* BaNi4Ga6 (P-6m2), neutral Ni vacancy (8-fold site), 33-atom cell: HISS density of electronic states g(E) within roughly 0.4 eV on either side of the Fermi level 0.315 states/eV per atom
* FeRh4Si2 (R-3m), Zn substituting for Fe, 1 in 4: r2SCAN density of electronic states g(E) within roughly 0.4 eV on either side of the Fermi level 0.329 states/eV per atom, spin polarisation of the electronic states near the Fermi level -12.99 %, total spin magnetic moment of the cell 12.92 μ_B, largest local spin magnetic moment μ_spin 3.344 μ_B
* triclinic In2Sb2Se3Te3 (#1), sulfur atom occupying a tellurium lattice site (STe) (site 3 of 3), on 1 of 9 sublattice sites: OFR2 (remark: doubtful: the cells may differ in a second way, such as a distortion that only some of them made, so their differences needn't come from the stated change) density of electronic states g(E) within roughly 0.4 eV on either side of the Fermi level 0.154 states/eV per atom
* orthorhombic Pt3Ir2Co (#65): N12 density of electronic states g(E) within roughly 0.4 eV on either side of the Fermi level 1.439 states/eV per atom, spin polarisation of the electronic states near the Fermi level -8.27 %, largest local spin magnetic moment μ_spin 1.713 μ_B